Computed values

a-Ga-Zn-O (cation ratio Ga:Zn = 1:5), Zn atom (bonded to 4 O; 3.75 Å from the defect) at an O vacancy (charge 0; the missing O was bonded to 4 Zn; nearest metals Zn at 1.6 Å, Zn at 1.7 Å, Zn at 1.7 Å, Zn at 1.9 Å and Zn at 3.7 Å) by DFT-r2SCAN (remark: not checked against measurements; a learned potential made the glass; with the core hole its sign may differ) → initial-state Zn 1s core-level binding energy shift relative to the Zn average in the defect-free film -0.08 eV, initial-state Zn 1s core-level binding energy shift relative to the same atom in the defect-free structure -0.04 eV
monoclinic (P21/c) Hf0.75Zr0.25O2 with uncompensated vacancies on 4.69% of the O sites, stress-free, one quasi-random Hf24Zr8O61 cell by HSE06 on r²SCAN+rVV10 geometries (remark: not checked against measurements) → ΔE vs. Pca2_1 -54.7 meV per formula unit
polar orthorhombic Hf0.5Zr0.5O2 (space group 29) with cation-site Ca at 3.12% and compensating O vacancies on 1.56% of the O sublattice, (001) film at 0% biaxial strain, one quasi-random Zr16Hf15CaO63 cell, uniform polarization reversal through the tetragonal structure by DFT (LDA) (remark: not checked against measurements) → ferroelectric switching barrier 45.3 meV per formula unit, energy of the polarization-reversed state with respect to the starting state, for a fixed dopant arrangement 16.2 meV per formula unit, P_sp (half the switching charge along c) 51.3 μC/cm2
HfSiO4 glass, reaction Si-O + H2 → Si-H + H-O of one molecule with one Si-O bond, lowest found in a search over such bonds by r²SCAN+rVV10 (remark: this method missed its lab check on reaction energies; a learned potential made the glass; the search is unsure in glasses with a metal; the attacked bond doesn't fully break) → overall reaction energy from the free gas molecule and guest-free glass to the product (negative if downhill) 0.20 eV
amorphous In-Ga-Zn oxide (In:Ga:Zn = 1:4:1), In atom (neighbours O at 2.11, 2.12 and 2.16 Å; nearest metal Ga at 3.35 Å; 1.6 Å from the defect) with the most spin in its sphere at an O vacancy (charge +1; the missing O was bonded to 1 In and 2 Ga; nearest metals In at 1.6 Å, Ga at 2.6 Å, Ga at 3.1 Å, Zn at 3.3 Å and Ga at 3.4 Å) by HSE06 on r²SCAN geometries (remark: not checked against measurements; a learned potential made the glass; this method's Ga and In couplings were 30 to 70% too small in two measured radicals; the isotropic part lacks core polarization; this form is never the stable one in HSE06) → ¹¹⁵In hyperfine tensor average (A_xx + A_yy + A_zz)/3 7130 MHz, ¹¹⁵In hyperfine coupling tensor principal component (smallest in magnitude) 7035 MHz, principal hyperfine parameter A_ii of ¹¹⁵In (second largest in magnitude) 7036 MHz, principal value of A(¹¹⁵In) with the largest magnitude 7318 MHz
electron-attachment-induced cleavage of vapor-phase GeH2I into neutral GeHI and the atomic hydrogen anion by B2GP-PLYP-D3(BJ)//ωB97X-D3(BJ) (remark: not checked against measurements) → thermochemical threshold at 0 K 1.38 eV
(105)[010] symmetric tilt GB in C11b-structure WSi2 by DFT-r2SCAN (remark: not checked against measurements) → interfacial energy of the grain boundary 1.802 J/m2, areal excess volume 0.25 Å
monoclinic hafnium(IV) oxide, H interstitial defect complexed with a F interstitial defect, net spin 1 μB at charge +1 and 0 μB at charge 0 by DFT-HSE06 → configuration coordinate displacement ΔQ for the +1/0 transition 3.51 amu^½ Å, largest single-atom relaxation between charge states +1 and 0 0.30 Å
the reaction MoO2Br* → MoOBr* + O* on Si-terminated hexagonal MoSi2(10-11) by optB88-vdW//rev-vdW-DF2 (remark: the same calculation in rev-vdW-DF2 missed its lab check; no saddle, as the path falls straight to the products) → top of the proposed energy profile, referenced to the adsorbed reactant 0.84 eV
the reaction Ni(cyclo[CCHCHCHCH])* → Ni* + cyclo[CCHCHCHCH]* on Si-terminated NiSi2(111) by optB88-vdW//rev-vdW-DF2 (remark: the same calculation in rev-vdW-DF2 missed its lab check; no saddle was found on the path) → top of the proposed energy profile, referenced to the adsorbed reactant 0.66 eV
pair of neutral Sc and Cu atoms in vacuum, lowest electronic state found by scalar-relativistic r²SCAN → highest occupied molecular orbital energy at a separation of 1.1 Å -3.73 eV, highest occupied molecular orbital energy at a separation of 1.2 Å -3.65 eV, highest occupied molecular orbital energy at a separation of 1.3 Å -3.54 eV, highest occupied molecular orbital energy at a separation of 1.4 Å -3.38 eV, highest occupied molecular orbital energy at a separation of 1.5 Å -3.20 eV, highest occupied molecular orbital energy at a separation of 1.6 Å -3.01 eV
bare Mo(110), reaction MoCl5 → MoCl4* + Cl* at a full inhibitor layer of benzenethiol (bound by PhSH → C6H5* + S* + ½ H2; 2.0 per nm²), less one molecule per cell,, 1.54 nm² cell by r²SCAN+rVV10 (remark: not checked against measurements; from a constrained structure, not a true saddle) → ΔE‡ relative to the separated reactants -6.88 eV
zinc-blende gallium monoarsenide (F-43m, cubic), H interstitial defect complexed with an As vacancy, charge +1, spin 1/2, about Cs symmetry, nucleus: As with 4 Ga at 2.44 to 2.46 Å, 2.46 Å from the atom with the most spin by DFT-HSE06 (remark: this charge is never the stable one; the isotropic part lacks core polarization; in a test radical the isotropic part was over 25% off the all-electron value) → ⁷⁵As principal hyperfine coupling constant of smallest magnitude 95.0 MHz, ⁷⁵As hyperfine principal component A_2 (ordered by magnitude) 99.9 MHz, ⁷⁵As A-tensor principal value A_3 (ordered by increasing magnitude) 165 MHz
SiO2/GaN (polar faces), N atom (bonded to 4 Ga at 1.94 to 1.95 Å; 5.9 Å into the GaN from the interface at the N face (000-1) of GaN) in a stack by r²SCAN ΔSCF on HSE06 geometries (remark: atoms' shifts narrowly missed their lab check; one small model of the interface) → N 1s core-electron binding energy shift (ΔCEBE), with the GaN interior average set to zero -0.02 eV
CuAu-ordered GaAlAs2 (P-4m2), Ru on Ga's site, an ordered alloy by DFT-r2SCAN (remark: the spin is unsure) → unpaired-spin count for q = +1 0.0, unpaired-spin count for q = 0 1, unpaired-spin count for q = -1 2, unpaired-spin count for q = -2 3, μ_Ru in the PAW sphere at defect charge state q = 0 0.58 Bohr magnetons, μ_Ru in the PAW sphere at defect charge state q = -1 1.17 Bohr magnetons
Cl transfer to the surface, SiCl3OC(CH3)(CHC(CH3)(O))* → SiCl2OC(CH3)(CHC(CH3)(O))* + Cl*, on Co/Si-terminated CoSi(100) by RPBE//rev-vdW-DF2 (remark: not checked against measurements; a lower, chelated state may have been missed) → Δ_rE for separately adsorbed species -1.25 eV
amorphous In-Zn oxide (In:Zn = 5:1), In atom (bonded to 7 O; to 6 O without the defect; 3.97 Å from the defect) at an O vacancy holding two H (charge +2; as one H on metal and a hydroxyl; the missing O was bonded to 3 In; nearest metals In at 2.1 Å, In at 2.1 Å, In at 2.3 Å, In at 3.4 Å and In at 3.6 Å) by LAK on r²SCAN geometries (remark: such values missed their lab check, which had only other elements; a learned potential made the glass; includes a lasting rearrangement of the glass) → ¹¹⁵In NQCC (C_Q) 113 MHz
clean copper (111) surface, reaction Hf(NMe2)4 → Hf(NMe2)3* + NMe2* (Hf(NMe2)4 = tetrakis(dimethylamido)hafnium) at a full inhibitor layer of methanethiol (bound by MeSH → CH3S* + ½ H2; 6.1 per nm²), 1.48 nm² cell by rev-vdW-DF2//r²SCAN+rVV10 (remark: not checked against measurements; a surface atom is drawn up, over an unknown barrier; an unconfirmed saddle) → ΔE‡ relative to the separated reactants 1.55 eV, activation barrier relative to the adsorbed state 2.14 eV
4H-carborundum, substitutional Co impurity at the Si site, in its lowest form at each charge by DFT-r2SCAN (remark: the spin is unsure; not checked against measurements) → lowest eigenvalue of the elastic dipole tensor in charge state -1, with the Fermi level at the VBM (positive for lattice expansion) 2.4 eV, middle of the three eigenvalues of the elastic dipole P, charge state q = -1, Fermi level pinned at the VBM, P > 0 for expansion 4.2 eV, maximum principal elastic dipole, charge -1, E_F − E_VBM = 0 (positive for expansion) 8.0 eV
antiparallel bilayer of SnSe2 on ZrSe2 in AbC CbA stacking, sites lettered from the bottom, anions in capitals, strained to a common lattice by DFT (LDA) (remark: not checked against measurements) → stacking energy ΔE_stack relative to the AbC AcB registry 82.56 meV per unit cell, distance from the top atomic plane of the lower layer to the bottom atomic plane of the upper layer 3.492 Å, change in electrostatic potential from the bottom vacuum to the top vacuum 114.2 mV
dissociative electron attachment to gas-phase Ni(CO)2(N2) producing Ni(CO)(N2)⁻ and CO by ωB97M-V//ωB97X-D3(BJ) (remark: not checked against measurements; the double hybrid and the other functionals disagree) → thermochemical threshold at 0 K 0.91 eV
elemental silicon-I, substitutional Zn complexed with substitutional B, charge -1, C3v symmetry, local vibrational mode: the only one, 2-fold degenerate by DFT-r2SCAN → fraction of the mode's kinetic energy localized on the defect's B atom 0.78, fraction of the mode's kinetic energy on a Si atom 2.03 Å from the defect's B atom 0.07, fraction of the mode's kinetic energy on a Si atom 2.04 Å from the defect's B atom (larger fraction of 2 such atoms) 0.07, fraction of the mode's kinetic energy on a Si atom 2.04 Å from the defect's B atom (smaller fraction of 2 such atoms) 0.07
RhF5 adsorbed on RhSi(011) (MnP type, b < a < c setting) with Si termination by r²SCAN+rVV10//rev-vdW-DF2 (remark: the same calculation in rev-vdW-DF2 missed its lab check on binding energies) → G_ads (harmonic), 10 Pa, 200 °C -5.98 eV, G_ads (harmonic), 10 Pa, 300 °C -5.70 eV, G_ads (harmonic), 10 Pa, 400 °C -5.41 eV
(101) twin boundary of C54 TiSi2 with an interstitial H atom, one solute atom per 0.80 nm², with a the shortest axis and c the longest by DFT-r2SCAN (remark: not checked against measurements) → energy of the solute at its most stable segregation site minus that at an interstitial site in bulk TiSi2 0.10 eV
dissociative electron attachment to gas-phase SnClBr2 yielding SnBr2⁻ + Cl by r²SCAN-D4//ωB97X-D3(BJ) (remark: not checked against measurements) → thermochemical threshold at 0 K 0.34 eV
low-density a-InGaZnO4 model with ρ = 4.75 g·cm⁻³, O atom (neighbours Ga at 1.91 Å (which has 4 O), In at 2.14 Å (5 O), Zn at 2.20 Å (3 O), In at 2.21 Å (4 O); 2.54 Å from the defect) at an O vacancy holding one H (charge +1; as H on metal; the missing O was bonded to 1 In, 1 Ga and 2 Zn; nearest metals Zn at 1.7 Å, Zn at 1.9 Å, Ga at 2.2 Å, In at 2.5 Å and Zn at 3.1 Å) by DFT-r2SCAN (remark: not checked against measurements; a learned potential made the glass; without the cell's charged background, about 0.2 eV higher per unit of positive charge; with the core hole its sign may differ) → initial-state O 1s core-level binding energy shift relative to the O average in the defect-free film 1.00 eV, initial-state O 1s core-level binding energy shift relative to the same atom in the defect-free structure 0.43 eV
gaseous CH3CH2CHCH2CH2CH3 by ωB97M-V//ωB97X-D3(BJ) (remark: not checked against measurements) → ionization energy (adiabatic) 6.86 eV
polar orthorhombic HfO2 (space group 29) with cation-site Sc at 6.25% and compensating O vacancies on 1.56% of the O sublattice, (001) film at +2% biaxial strain, one quasi-random Hf30Sc2O63 cell, single domain, axis 1 the long one and 3 along the polarization as counted from fluorite by DFT-PBEsol (remark: not checked against measurements) → effective piezoelectric coefficient d33,f of a clamped film along the film normal -5.26 pm/V
clean tungsten (110) surface, tetrakis(dimethylamido)molybdenum adsorbed on a full inhibitor layer of (dimethylamino)trimethylsilane (bound by SiMe3(NMe2) → SiC5H14N* + ½ H2; 2.0 per nm²), 1.48 nm² cell, gas at 10 Pa by transition-state theory on r²SCAN+rVV10 (remark: not checked against measurements; with estimated vibrations) → base-10 logarithm of the equilibrium fractional coverage of the intact adsorbate at 250 °C, without reactions -9.9
gas-phase protolysis Nb((CH3)3CN)(N(CH3)2)3 + HCOOH → Nb((CH3)3CN)(N(CH3)2)2(HCOO) + HN(CH3)2 by ωB97X-D3(BJ) → reacting Nb-N bond length in reactant 1 2.00 Å, BO_Mayer(Nb–N) of the reacting bond in reactant 1 0.85, Hirshfeld stockholder charge of the first reactant's niobium atom 0.78 e, length of the hydrogen–oxygen bond that reacts in the second reactant 0.97 Å, second-reactant Mayer bond order for the H–O bond that undergoes reaction 0.95
clean ruthenium (0001) surface, reaction Ru(cymene)(chd) → Ru(cymene)* + chd* (Ru(cymene)(chd) = (1,3-cyclohexadiene)(p-cymene)ruthenium), 1.01 nm² cell by optB88-vdW//r²SCAN+rVV10 (remark: not checked against measurements) → ΔE_rxn (separated reactants → adsorbed products, surface annealed) -3.72 eV
zinc-blende AlAs (F-43m), Li on Al's site by DFT-HSE06 → emission bandwidth at 300 K for electron capture by a center of charge -1 0.32 eV